## NiTeO4 in Imma, #74, neutral oxygen-site vacancy (V_O) (next to 1 Ni and 2 Te), 24-atom cell
r2SCAN results
remark: not the ground state
total spin magnetic moment of the cell: 8 Bohr magnetons
max. atomic spin moment m_s: 1.653 Bohr magnetons

## monoclinic Sc4HfTiO10 in No. 8, Hg at the Sc position (site 1 of 4), site fraction 1/12
LDA results
total spin magnetic moment of the cell: 1 Bohr magnetons
max. atomic spin moment m_s: 0.224 Bohr magnetons

## Li6CuB4O10 in P1, neutral O vacancy (site 8 of 10), 42-atom cell
TPSS results
total spin magnetic moment of the cell: 2 Bohr magnetons
max. atomic spin moment m_s: 0.612 Bohr magnetons

## CsRbC2 in Pnma, #62, neutral cesium-site vacancy (V_Cs), 32-atom cell
LDA results
total spin magnetic moment of the cell: 1 Bohr magnetons
max. atomic spin moment m_s: 0.081 Bohr magnetons

## LiCd2InTe4 in I-42m, Sn substituting for In, 1 in 4
mBEEF results
remark: doubtful: the moment doesn't fit the electron count, so bands are partly filled on this k-mesh
total spin magnetic moment of the cell: 0.500 Bohr magnetons
max. atomic spin moment m_s: 0.088 Bohr magnetons

## InGa2Al5N8 in Pmm2, #25, neutral aluminum-site vacancy (V_Al) (site 3 of 4), 32-atom cell
r2SCAN results
total spin magnetic moment of the cell: 2.942 Bohr magnetons
max. atomic spin moment m_s: 0.367 Bohr magnetons

## KBr3 in R-3m, neutral K vacancy, 32-atom cell
LDA results
remark: doubtful
total spin magnetic moment of the cell: 0.009 Bohr magnetons
max. atomic spin moment m_s: 0.001 Bohr magnetons

## Ca3Al2P4 in C2/c, #15, lead on the aluminum site (Pb_Al), 1 in 8
LDA results
total spin magnetic moment of the cell: 0.928 Bohr magnetons
max. atomic spin moment m_s: 0.160 Bohr magnetons

## Ti3Pt3GeSi2 in Imm2, #44, neutral titanium-site vacancy (V_Ti) (site 2 of 2), 36-atom cell
PBEsol results
remark: doubtful: the moment doesn't fit the electron count, so bands are partly filled on this k-mesh
total spin magnetic moment of the cell: 1.384 Bohr magnetons
max. atomic spin moment m_s: 0.088 Bohr magnetons

## GaAl2N3 in I-4m2, #119, neutral gallium-on-nitrogen antisite (Ga_N) (next to 2 Al and 2 Ga), 54-atom cell
PBEsol results
total spin magnetic moment of the cell: 1.925 Bohr magnetons
max. atomic spin moment m_s: 0.314 Bohr magnetons

## GaSF, Cd substituting for Ga in a sheet, 1 in 12
PBEsol results
remark: doubtful: the moment doesn't fit the electron count, so bands are partly filled on this k-mesh
total spin magnetic moment of the cell: 0.500 Bohr magnetons
max. atomic spin moment m_s: 0.090 Bohr magnetons

## NaLiS in P4/nmm, #129, lead on the sodium site (Pb_Na), 12.5% Pb
MGGAC results
total spin magnetic moment of the cell: 0.998 Bohr magnetons
max. atomic spin moment m_s: 0.311 Bohr magnetons

## ZnAl2O4 spinel in Fd-3m, Co substituting for Zn, 1 in 4
TASK results
total spin magnetic moment of the cell: 3.021 Bohr magnetons
max. atomic spin moment m_s: 2.681 Bohr magnetons

## BaZrGeO5 in C2/c, #15, antimony on the germanium site (Sb_Ge), 1 in 4
SCAN+rVV10 results
total spin magnetic moment of the cell: 1 Bohr magnetons
max. atomic spin moment m_s: 0.197 Bohr magnetons

## SnGeO4 in Cmmm, #65, arsenic on the oxygen site (As_O) (next to 2 Ge and 1 Sn), 1 in 16
r2SCAN+D3(BJ) results
total spin magnetic moment of the cell: 1 Bohr magnetons
max. atomic spin moment m_s: 0.442 Bohr magnetons

## Ba3Ti2MnO9 in P-3m1, #164, neutral titanium-on-barium antisite (Ti_Ba) (site 1 of 2), 45-atom cell
vdW-DF2 results
remark: doubtful: the moment doesn't fit the electron count, so bands are partly filled on this k-mesh
total spin magnetic moment of the cell: 10.18 Bohr magnetons
max. atomic spin moment m_s: 2.480 Bohr magnetons

## BaSr3S4 in Cmmm, #65, phosphorus on the sulfur site (P_S) (next to 1 Ba and 5 Sr), 1 in 16
PBEsol results
total spin magnetic moment of the cell: 1 Bohr magnetons

## ZnN6 in P1, #1, neutral interstitial silver atom (Ag_i), 28-atom cell
r2SCAN+D3(BJ)-ATM results
total spin magnetic moment of the cell: 1 Bohr magnetons
max. atomic spin moment m_s: 0.125 Bohr magnetons

## Mn2Pt9Pd in P4/mmm, #123, neutral palladium-site vacancy (V_Pd), 48-atom cell
BEEF-vdW results
remark: doubtful
total spin magnetic moment of the cell: 36.76 Bohr magnetons

## BaMnWO6 in P312, neutral He interstitial, 27-atom cell
MS-B86bl results
total spin magnetic moment of the cell: 9 Bohr magnetons
max. atomic spin moment m_s: 2.755 Bohr magnetons

## zircon-type LuVO4, aluminum on the vanadium site (Al_V), 1 in 6
AM05 results
total spin magnetic moment of the cell: 2 Bohr magnetons
max. atomic spin moment m_s: 0.389 Bohr magnetons

## CdZn5O6 in C222, #21, neutral zinc-site vacancy (V_Zn) (site 2 of 3), 24-atom cell
MS-B86bl results
total spin magnetic moment of the cell: 2 Bohr magnetons
max. atomic spin moment m_s: 0.373 Bohr magnetons

## H4CoO2Br2 in C2/m, S substituting for Br, 1 in 6
PBEsol+SOC results
total spin magnetic moment of the cell: 5.997 Bohr magnetons
max. atomic spin moment m_s: 2.465 Bohr magnetons
largest orbital moment magnitude on any atom: 0.190 Bohr magnetons

## chalcopyrite CuGaS2 in I-42d, Ge substituting for S, 1 in 16
r2SCAN+rVV10 results
remark: doubtful
total spin magnetic moment of the cell: 0.222 Bohr magnetons
max. atomic spin moment m_s: 0.053 Bohr magnetons